DFT results

ZrCr2MnO8 [Cm] by hybrid DFT (HSE06) => mh* (harmonic average over directions) 4.011 mₑ, highest spin moment of any atom 2.626 Bohr magnetons
V2CrCo9 [P4/mmm] by HSE12 => volume per atom 10.2 Å³ per atom
CoAsS [Pmn21], initial structure: P21 by DFT (r2SCAN) (remark: doubtful: the gap is so narrow that the bands may be crossed or inverted) => theoretical band gap 0.04 eV; vs expt.: CoAsS (cobaltite, Pca21): band gap = 0.75 eV (298 K)
ordered TiS1.5Te0.5 [P3m1] by r2SCAN+D3(BJ) => elastic stiffness constant C33 44.90 GPa, elastic stiffness constant C44 12.92 GPa, Poisson's ratio (Voigt–Reuss–Hill average) 0.227
Ca2Co3Ag [R-3m] by MACE-MPA-0 (machine-learned potential) => volume per atom 17.3 Å³ per atom
Ca3CoC4 [C2/m] by HSEsol => volume per atom 14.9 Å³ per atom
Zr2C3 [Cmcm] by DFT (r2SCAN) => DOS near EF (about ±0.2 eV) 0.154 states/eV per atom
Y3PdIn5 [P-62m], +0.75% uniaxial strain along [1-100] by DFT-PBEsol => volume per atom 23.4 Å³ per atom
ordered HfTe0.5Se0.5 [P-6m2] by SevenNet-l3i5 (machine-learned potential) => ΔHf -0.86 eV/atom
Au4In3Sn3Sb2 [R3m], (0001) in-plane biaxial strain of +0.5% by OFR2 => theoretical band gap 0.00 eV
LiYbAg2Sb2 [P-3m1], (0001) in-plane biaxial strain of -1.5% by DFT (r2SCAN) => volume per atom 21.8 Å³ per atom
Ni4InSn2Sb [I4/mmm] by DFT (r2SCAN) (remark: without LO-TO splitting) => highest Γ-point phonon frequency 199 cm⁻¹